Relaxed structures from a DFT study of a free-standing (100) film of 8 cation layers cut from tetragonal (P42/nmc) ZrO2; indexed on a 3.6 × 3.6 × 5.2 Å cell, with 3 × (O replaced by 2 F) on each face per 37 Å² cell

They can include metastable forms, forms that only their symmetry keeps from distorting, and reference structures, such as a clean host or a free molecule. Many lattices were held, and may come from another functional. Learned potentials proposed many of the starting structures, and made any amorphous part.

A film (12 F, 26 O and 16 Zr atoms), relaxed in r2SCAN+rVV10:
54
Lattice="5.2038 0 0 0 7.1895 0 0 0 30.7" pbc="T T F"
F 2.681 7.061 6.994
F 2.678 3.472 7.054
F 3.853 1.658 8.631
F 0.483 3.996 8.673
F 0.577 6.423 8.728
Zr 2.478 3.35 8.921
Zr 2.575 7.16 8.86
O 3.228 5.271 9.239
O 1.443 1.606 9.385
Zr 4.986 5.203 10.362
O 3.867 3.262 10.605
O 4.029 0.111 10.746
Zr 0.11 1.809 10.899
F 1.464 6.565 10.916
O 1.258 3.782 11.002
O 1.666 1.554 12.231
O 4.242 5.177 12.299
Zr 2.716 3.533 12.546
Zr 2.91 7.122 12.626
O 4.179 1.903 12.781
O 1.852 5.421 13.108
O 1.398 3.263 14.203
O 4.206 6.992 14.214
Zr 0.198 5.32 14.273
O 1.517 0.262 14.592
Zr 0.015 1.728 14.604
O 3.989 3.761 14.565
O 3.812 1.63 16.134
Zr 2.582 3.663 16.095
O 1.079 5.129 16.107
Zr 2.399 0.071 16.426
O 1.199 2.128 16.495
O 3.594 5.588 16.485
O 0.745 7.159 17.591
O 3.621 3.488 17.918
Zr 4.89 5.459 18.074
Zr 5.085 1.858 18.153
O 3.558 0.214 18.4
O 0.93 3.837 18.468
O 1.338 1.609 19.697
Zr 2.486 3.582 19.8
F 1.131 6.016 19.783
O 3.771 5.28 19.953
O 3.933 2.129 20.094
Zr 2.815 0.188 20.337
O 1.153 3.785 21.313
O 4.572 0.12 21.461
Zr 0.118 2.041 21.778
Zr 0.021 5.421 21.84
F 2.113 1.395 22.026
F 2.019 6.158 21.971
F 3.948 3.733 22.069
F 5.124 1.918 23.645
F 5.124 5.519 23.706
